DFT results

NaSn$_{4}$(PO$_{4}$)$_{3}$ [R3c] / DFT-r2SCAN / heat of formation -2.07 eV/atom
Ba$_{2}$TiWO$_{6}$ [Fm$\bar{3}$m] / DFT-r2SCAN / heat of formation -3.02 eV/atom
monazite-type calcium selenate / DFT-r2SCAN / heat of formation -1.81 eV/atom; vs lab value: CaSeO4 (phase not stated): formation enthalpy -265.25 kcal/mol (298 K)
LaAl(BO$_{3}$)$_{2}$ [C2], nonmagnetic calculation / r²SCAN+rVV10 / heat of formation -3.10 eV/atom
CaFe2Os2B4 [P-4] / DFT-PBE / heat of formation -0.33 eV/atom
Sc$_{2}$Hf$_{2}$O$_{7}$ [Cc] / DFT-r2SCAN / heat of formation -3.77 eV/atom
LiFe$_{2}$SbO$_{6}$ [Pmn2$_{1}$] / DFT-r2SCAN / heat of formation -1.74 eV/atom
K$_{2}$Na$_{2}$SiO$_{4}$ [P$\bar{1}$] / DFT-r2SCAN / heat of formation -2.23 eV/atom